Calculated properties

MgAu4Zn3 (space group Im-3m, no. 229)
functional: r2SCAN
spin polarisation of the current, negative for the minority spin: 0.00 %
lowest plasma frequency of any direction: 8.84 eV
highest plasma frequency of any direction: 8.84 eV
resistivity times mean free path: 9.3 10⁻¹⁶ Ω m²
resistivity times mean free path, along the best axis: 9.3 10⁻¹⁶ Ω m²
resistivity times mean free path, along the worst axis: 9.3 10⁻¹⁶ Ω m²

Lu5Ir3 (space group P63/mcm)
functional: r2SCAN
spin polarisation of the current, negative for the minority spin: 0.00 %
lowest plasma frequency of any direction: 2.50 eV
highest plasma frequency of any direction: 2.52 eV
resistivity times mean free path: 29.5 10⁻¹⁶ Ω m²
resistivity times mean free path, along the best axis: 28.1 10⁻¹⁶ Ω m²
resistivity times mean free path, along the worst axis: 30.2 10⁻¹⁶ Ω m²

GaAl2C (space group P-3m1, no. 164)
functional: r2SCAN
spin polarisation of the current, negative for the minority spin: 0.00 %
lowest plasma frequency of any direction: 2.61 eV
highest plasma frequency of any direction: 6.07 eV
resistivity times mean free path: 23.0 10⁻¹⁶ Ω m²
resistivity times mean free path, along the best axis: 17.8 10⁻¹⁶ Ω m²
resistivity times mean free path, along the worst axis: 55.1 10⁻¹⁶ Ω m²

HgCd2 (space group I4/mmm, no. 139)
functional: r²SCAN+rVV10
spin polarisation of the current, negative for the minority spin: 0.00 %
root-mean-square Fermi velocity: 14.00 10⁵ m/s
lowest plasma frequency of any direction: 7.77 eV
resistivity times mean free path: 11.0 10⁻¹⁶ Ω m²
resistivity times mean free path, along the best axis: 10.9 10⁻¹⁶ Ω m²
resistivity times mean free path, along the worst axis: 11.3 10⁻¹⁶ Ω m²

LiIrSn4 (space group I4/mcm, no. 140)
functional: r²SCAN+rVV10
spin polarisation of the current, negative for the minority spin: 0.00 %
root-mean-square Fermi velocity: 4.69 10⁵ m/s
lowest plasma frequency of any direction: 1.86 eV
resistivity times mean free path: 41.2 10⁻¹⁶ Ω m²
resistivity times mean free path, along the best axis: 22.6 10⁻¹⁶ Ω m²
resistivity times mean free path, along the worst axis: 70.2 10⁻¹⁶ Ω m²

Au3Sn4 (space group R-3m, no. 166)
functional: r2SCAN
spin polarisation of the current, negative for the minority spin: 0.00 %
lowest plasma frequency of any direction: 5.37 eV
highest plasma frequency of any direction: 6.61 eV
resistivity times mean free path: 13.8 10⁻¹⁶ Ω m²
resistivity times mean free path, along the best axis: 12.3 10⁻¹⁶ Ω m²
resistivity times mean free path, along the worst axis: 18.2 10⁻¹⁶ Ω m²

Cu3SeS2 (space group I-4m2, no. 119)
functional: r2SCAN
spin polarisation of the current, negative for the minority spin: 0.00 %
lowest plasma frequency of any direction: 4.97 eV
highest plasma frequency of any direction: 5.42 eV
resistivity times mean free path: 9.0 10⁻¹⁶ Ω m²
resistivity times mean free path, along the best axis: 8.4 10⁻¹⁶ Ω m²
resistivity times mean free path, along the worst axis: 10.3 10⁻¹⁶ Ω m²

Sr5Rh2Pd2Ge4H5F (space group I-4m2)
functional: r2SCAN
spin polarisation of the current, negative for the minority spin: 0.00 %
lowest plasma frequency of any direction: 0.04 eV
highest plasma frequency of any direction: 2.93 eV
resistivity times mean free path: 36.1 10⁻¹⁶ Ω m²
resistivity times mean free path, along the best axis: 24.1 10⁻¹⁶ Ω m²
root-mean-square Fermi velocity: 3.72 10⁵ m/s

LiSb4Se4S4 (space group F-43m, no. 216)
functional: r²SCAN+rVV10
spin polarisation of the current, negative for the minority spin: 0.00 %
root-mean-square Fermi velocity: 4.32 10⁵ m/s
lowest plasma frequency of any direction: 2.74 eV
resistivity times mean free path: 29.6 10⁻¹⁶ Ω m²
resistivity times mean free path, along the best axis: 29.6 10⁻¹⁶ Ω m²
resistivity times mean free path, along the worst axis: 29.6 10⁻¹⁶ Ω m²

HgCdZn (space group C2/c)
functional: r²SCAN+rVV10
spin polarisation of the current, negative for the minority spin: 0.00 %
root-mean-square Fermi velocity: 10.87 10⁵ m/s
lowest plasma frequency of any direction: 6.12 eV
resistivity times mean free path: 12.3 10⁻¹⁶ Ω m²
resistivity times mean free path, along the best axis: 11.3 10⁻¹⁶ Ω m²
resistivity times mean free path, along the worst axis: 14.7 10⁻¹⁶ Ω m²

Ba2HfNbO6 (space group Fm-3m, no. 225)
functional: r²SCAN+rVV10
spin polarisation of the current, negative for the minority spin: 0.00 %
root-mean-square Fermi velocity: 5.07 10⁵ m/s
lowest plasma frequency of any direction: 3.38 eV
resistivity times mean free path: 21.8 10⁻¹⁶ Ω m²
resistivity times mean free path, along the best axis: 21.8 10⁻¹⁶ Ω m²
resistivity times mean free path, along the worst axis: 21.8 10⁻¹⁶ Ω m²

PrPa2Ni3 (space group Cmcm)
functional: r2SCAN
spin polarisation of the current, negative for the minority spin: 0.00 %
lowest plasma frequency of any direction: 2.67 eV
highest plasma frequency of any direction: 3.04 eV
resistivity times mean free path: 15.6 10⁻¹⁶ Ω m²
resistivity times mean free path, along the best axis: 13.8 10⁻¹⁶ Ω m²
resistivity times mean free path, along the worst axis: 18.6 10⁻¹⁶ Ω m²

Ba2BiCdO6 (space group I4/m, no. 87)
functional: r2SCAN
spin polarisation of the current, negative for the minority spin: 0.00 %
lowest plasma frequency of any direction: 2.51 eV
highest plasma frequency of any direction: 2.55 eV
resistivity times mean free path: 25.1 10⁻¹⁶ Ω m²
resistivity times mean free path, along the best axis: 25.0 10⁻¹⁶ Ω m²
resistivity times mean free path, along the worst axis: 25.5 10⁻¹⁶ Ω m²

TaBeSi (space group P63/mmc)
functional: r2SCAN
spin polarisation of the current, negative for the minority spin: 0.00 %
lowest plasma frequency of any direction: 5.42 eV
highest plasma frequency of any direction: 6.25 eV
resistivity times mean free path: 11.5 10⁻¹⁶ Ω m²
resistivity times mean free path, along the best axis: 10.2 10⁻¹⁶ Ω m²
resistivity times mean free path, along the worst axis: 12.4 10⁻¹⁶ Ω m²

LiIn2S4 (space group Fd-3m)
functional: r2SCAN
spin polarisation of the current, negative for the minority spin: -98 %
lowest plasma frequency of any direction: 1.52 eV
highest plasma frequency of any direction: 1.52 eV
resistivity times mean free path: 43.8 10⁻¹⁶ Ω m²
resistivity times mean free path, along the best axis: 43.8 10⁻¹⁶ Ω m²
resistivity times mean free path, along the worst axis: 43.8 10⁻¹⁶ Ω m²

ScRh4Zn3 (space group R-3m, no. 166)
functional: r2SCAN
spin polarisation of the current, negative for the minority spin: 0.00 %
lowest plasma frequency of any direction: 5.12 eV
highest plasma frequency of any direction: 5.28 eV
resistivity times mean free path: 10.9 10⁻¹⁶ Ω m²
resistivity times mean free path, along the best axis: 10.8 10⁻¹⁶ Ω m²
resistivity times mean free path, along the worst axis: 11.2 10⁻¹⁶ Ω m²

Mg2AgB3 (space group P-3m1, no. 164)
functional: r2SCAN
spin polarisation of the current, negative for the minority spin: 0.00 %

D019 ZrNi3 (space group P63/mmc)
functional: r2SCAN
spin polarisation of the current, negative for the minority spin: 0.00 %
lowest plasma frequency of any direction: 2.16 eV
highest plasma frequency of any direction: 2.87 eV
resistivity times mean free path: 31.2 10⁻¹⁶ Ω m²
resistivity times mean free path, along the best axis: 18.1 10⁻¹⁶ Ω m²
resistivity times mean free path, along the worst axis: 48.8 10⁻¹⁶ Ω m²

HfZr2Pd (space group Cmcm, no. 63)
functional: r2SCAN
spin polarisation of the current, negative for the minority spin: 0.00 %
lowest plasma frequency of any direction: 2.28 eV
highest plasma frequency of any direction: 2.61 eV
resistivity times mean free path: 20.5 10⁻¹⁶ Ω m²
resistivity times mean free path, along the best axis: 18.3 10⁻¹⁶ Ω m²
resistivity times mean free path, along the worst axis: 23.9 10⁻¹⁶ Ω m²

NbS2 (space group P63mc)
functional: r2SCAN
spin polarisation of the current, negative for the minority spin: 0.00 %
lowest plasma frequency of any direction: 1.29 eV
highest plasma frequency of any direction: 5.19 eV
resistivity times mean free path: 13.6 10⁻¹⁶ Ω m²
resistivity times mean free path, along the best axis: 9.5 10⁻¹⁶ Ω m²
resistivity times mean free path, along the worst axis: 96.3 10⁻¹⁶ Ω m²

Zr8S13Cl (space group R3, no. 146)
functional: r2SCAN
spin polarisation of the current, negative for the minority spin: 0.00 %
lowest plasma frequency of any direction: 1.59 eV
highest plasma frequency of any direction: 1.91 eV
resistivity times mean free path: 45.6 10⁻¹⁶ Ω m²
resistivity times mean free path, along the best axis: 36.1 10⁻¹⁶ Ω m²
resistivity times mean free path, along the worst axis: 52.5 10⁻¹⁶ Ω m²

YSe2S (space group Cmcm)
functional: r²SCAN+rVV10
spin polarisation of the current, negative for the minority spin: 0.00 %
root-mean-square Fermi velocity: 16.98 10⁵ m/s
lowest plasma frequency of any direction: 0.31 eV
resistivity times mean free path: 16.5 10⁻¹⁶ Ω m²
resistivity times mean free path, along the best axis: 11.0 10⁻¹⁶ Ω m²
plasma frequency along a: 8.69 eV

Pt2Au4Al (space group I4/mmm, no. 139)
functional: r2SCAN
spin polarisation of the current, negative for the minority spin: 0.00 %
lowest plasma frequency of any direction: 7.42 eV
highest plasma frequency of any direction: 8.22 eV
resistivity times mean free path: 10.4 10⁻¹⁶ Ω m²
resistivity times mean free path, along the best axis: 9.5 10⁻¹⁶ Ω m²
resistivity times mean free path, along the worst axis: 11.0 10⁻¹⁶ Ω m²

Bi3Se4 (space group R-3m, no. 166)
functional: r²SCAN+rVV10
spin polarisation of the current, negative for the minority spin: 0.00 %
root-mean-square Fermi velocity: 5.41 10⁵ m/s
lowest plasma frequency of any direction: 1.83 eV
resistivity times mean free path: 30.4 10⁻¹⁶ Ω m²
resistivity times mean free path, along the best axis: 24.7 10⁻¹⁶ Ω m²
resistivity times mean free path, along the worst axis: 55.8 10⁻¹⁶ Ω m²